{"compound": "SrMnCoAs2", "space_group": "I-4m2, No. 119", "method": "r2SCAN meta-GGA", "mean Sr Bader volume [Å^3]": 19.6, "mean Mn Bader volume [Å^3]": 12.8, "mean Co Bader volume [Å^3]": 14.1, "mean As Bader volume [Å^3]": 27.8}
{"compound": "rock-salt CsI", "method": "r2SCAN+rVV10", "mean Cs Bader volume [Å^3]": 42.5, "mean I Bader volume [Å^3]": 64.2}
{"compound": "MnNiRhZn", "space_group": "F-43m, No. 216", "method": "r2SCAN meta-GGA", "mean Mn Bader volume [Å^3]": 10.5, "mean Ni Bader volume [Å^3]": 12.6, "mean Rh Bader volume [Å^3]": 17.1, "mean Zn Bader volume [Å^3]": 11.1}
{"compound": "Ba4LaPt3O12", "space_group": "C2/m, No. 12", "method": "r2SCAN meta-GGA", "mean Ba Bader volume [Å^3]": 24.0, "mean La Bader volume [Å^3]": 17.4, "mean Pt Bader volume [Å^3]": 12.3, "mean O Bader volume [Å^3]": 13.7}